First-principles data

* gaseous Te(OH)(OiPr), name: hydroxo(isopropoxo)tellurium: ωB97X-D3(BJ) smallest tellurium–oxygen internuclear separation (central atom to ligand) 1.930 Å, center-to-ligand d_max(Te–O) 1.951 Å, O–Te–O angle 99 °
* gaseous TeO2⁺, doublet, cation of: tellurium dioxide: ωB97X-D3(BJ) smallest tellurium–oxygen internuclear separation (central atom to ligand) 1.739 Å, center-to-ligand d_max(Te–O) 1.898 Å, O–Te–O angle 101 °